Calculations on SnHgSe₂ (space group #123) with PET-OMAD-S (machine-learned potential) yield a G_VRH of 20.03 GPa, a VRH Young's modulus of 54.38 GPa, an elastic stiffness coefficient c11 of 87.78 GPa, an elastic stiffness coefficient c12 of 59.47 GPa, an elastic stiffness coefficient c13 of 42.41 GPa and an elastic stiffness coefficient c33 of 107.3 GPa.
With r²SCAN+D3(BJ), we obtain for C₆H₁₈AlCl₃N₂ (space group #62) (ε_[100] = +2%, uniaxial) a calculated smallest valence-to-conduction band gap at the same k-point of 6.671 eV.
With r²SCANh, we obtain for YScAl₂N₄ (space group #119) a calculated smallest valence-to-conduction band gap at the same k-point of 2.116 eV and a median optical excitation energy of 7.681 eV.
Calculations on Cu₄Hg₂SnGeSe₈ (space group #38) ([010], [100] shear strain component = +0.75%) with HSE06 hybrid DFT yield a calculated smallest valence-to-conduction band gap at the same k-point of 0.400 eV.
With MGGAC, we obtain for Cu2SiTe3 (space group Cm) a calculated energy band gap of 0.00 eV.
With r2SCAN meta-GGA, we obtain for Ca2CoTeO6 (space group P21/c) (spins ferromagnetic) a net magnetic moment μ of 0.30 Bohr magnetons per atom.
With PBEsol+D3, we obtain for SrCu₂S₂ (space group #139) a me* of 0.26 mₑ.
Calculations on AsS (space group #15) (at a pressure of 1.5 GPa) with TASK (remark: doubtful) yield a me* of 0.83 mₑ.
With r²SCAN+SOC, we obtain for Ti₂Nb₂WRu₃ (space group #99) an electronic DOS in a window of about ±0.2 eV centered on the Fermi energy of 0.482 states/eV per atom.
Calculations on Pb₃Cd₂S₃Te₂ (space group #160) (ε_[1-100] = +1.5%, uniaxial) with HSE06 hybrid DFT yield a calculated smallest valence-to-conduction band gap at the same k-point of 1.386 eV, a strain energy per atom of 0.567 meV per atom and a uniaxial tensile stress (negative in compression) of 0.503 GPa.
Calculations on ZrTiGe₂O₈ (space group #82) ((001)-plane biaxial strain: +2.4%, cell clamped out of plane) with rigid-ion Morse (force field) yield a strain energy per atom of 22.49 meV per atom and a mean in-plane stress σ∥ (positive = tensile) of 13.28 GPa.
Calculations on TaNbRh₆ (space group #123) (under biaxial strain of -4.5% in the (001) plane) with MS1 (remark: doubtful) yield a RI at 589 nm of 5.288.
With DFT (PBEsol), we obtain for UCoSb2 (space group P4/nmm) (remark: not the ground state) a transverse wave speed cT in a polycrystalline solid of 1.942 km s⁻¹ and a Debye temperature (elastic) of 237.8 K.
Calculations on Lu2Hf2O7 (space group C2/m) with DFT (PBEsol) yield an onset energy of strong light absorption (abs. coeff. 10/μm) of 5.415 eV, a reflectance at 589 nm of 11.61 %, a RI at 589 nm of 2.034, an extinction coefficient κ (λ = 589 nm) of 0.000, a RI at 193 nm of 2.563 and an extinction coefficient κ (λ = 193 nm) of 0.866.
Calculations on CsV₂S₂O (space group #123) with MACE-MPA-0 (machine-learned potential) yield a G_VRH of 23.83 GPa, a VRH Young's modulus of 57.91 GPa, a Poisson's ratio (Hill) of 0.215, a polycrystalline longitudinal sound velocity of 3.967 km s⁻¹, a transverse wave speed cT in a polycrystalline solid of 2.390 km s⁻¹ and a Debye temperature (elastic) of 285.7 K.
With PET-MAD-S 1.6 (machine-learned potential), we obtain for MgSnF₆ (space group #149) a G_VRH of 39.24 GPa, a VRH Young's modulus of 94.87 GPa, an elastic stiffness coefficient c11 of 87.61 GPa, an elastic stiffness coefficient c12 of 26.71 GPa, an elastic stiffness coefficient c13 of 37.19 GPa and an elastic stiffness coefficient c33 of 120.2 GPa.
Calculations on LiAg₂Cl₃ (space group #69) with revTPSS yield a median optical excitation energy of 7.973 eV.
With r²SCAN+rVV10, we obtain for Sn₃SSe₂Te₃ (space group #156) a formation energy from the elements of -0.26 eV atom⁻¹.
Calculations on TaCr₂Ga (space group #123) with v2-sregTM yield a net magnetic moment μ of 0.82 Bohr magnetons per atom.
Calculations on YPt₃B₂ (space group #191) with BEEF-vdW yield a formation energy from the elements of -0.51 eV atom⁻¹.
Calculations on Cd₄CuO₅ (space group #160) (at a pressure of 8 GPa) with r2SCAN meta-GGA yield an atomic volume of 14.4 Å³/atom.
Calculations on Rb₂HgF₆ (space group #225) (ε = +1.6% along [001], all other strain components zero) with r2SCAN meta-GGA (remark: doubtful: the average over energy may be far from the value at the Fermi level itself, and can even change the other way) yield an electronic DOS in a window of about ±0.2 eV centered on the Fermi energy of 0.973 states/eV per atom.
Calculations on CdZnS₂ (space group #115) (under biaxial strain of -1.6% in the (110) plane) with DFT (PBEsol) yield a lowest Γ-point phonon frequency excluding acoustic modes (imaginary reported as negative) of 41.74 1/cm, an orientationally averaged electronic relative permittivity εr,∞ of 6.269 and a static refractive index n(0) averaged over directions of 2.504.
Calculations on 4H(b)-TaSe₂ (ε_[11-20] = -1.6%, uniaxial) with r²SCAN+D3(BJ) yield a c lattice constant of 25.28 Å, a ρ of 8.647 g cm⁻³, a mean nearest-neighbour distance of 2.584 Å, a minimum first-shell coordination distance d_min of Se of 2.582 Å, a distance from selenium to the furthest atom in its first coordination sphere of 2.600 Å and a mean transverse strain ε_trans of 0.321 %. When unstrained TaSe2 (2H, P63/mmc) is measured, the density is 8.66 g/cm³. When unstrained TaSe2 (4Hb, P63/mmc) is measured, a = 3.46, c = 25.188 Å.
Calculations on SnSc₆Te₁₀ (space group #166) with HSEsol yield a calculated energy band gap of 0.58 eV.
Calculations on V5RhIn2 (space group P-4m2) with DFT (PBEsol) yield a formation energy from the elements of -0.03 eV atom⁻¹.
Calculations on MnCo₃ (space group #166) with r2SCAN meta-GGA yield a ρ of 8.248 g cm⁻³, a mean nearest-neighbour distance of 2.514 Å, a lattice constant a of 5.029 Å, a c lattice constant of 19.17 Å and an average nearest-neighbor distance at the 12-coordinate Mn site of 2.546 Å.
Calculations on CsAgF6 (space group R-3) with HSE06 hybrid DFT yield an atomic volume of 19.2 Å³/atom.
Calculations on V2Fe2Co3 (space group R3m) with r2SCAN meta-GGA yield a formation energy from the elements of 0.09 eV atom⁻¹.
With HSE06 hybrid DFT, we obtain for Rh₈Cu (space group #139) an atomic volume of 13.4 Å³/atom.
Calculations on orthorhombic Bi2Se3 (space group Pnma) (+1.5% biaxial strain in the (001) plane, other dimensions held) with DFT (PBEsol) (remark: doubtful) yield a direction-averaged hole mass mh (harmonic mean) of 0.333 mₑ. When Bi2Se3 (R-3m) is measured, the hole mass is 0.25 m_e (1e+19 carriers per cm³, density-of-states, p-type, approximate).
Calculations on Ba₂Cu₄Sn₃Bi (space group #115) with HISS (remark: doubtful) yield an electronic DOS in a window of about ±0.2 eV centered on the Fermi energy of 0.433 states/eV per atom.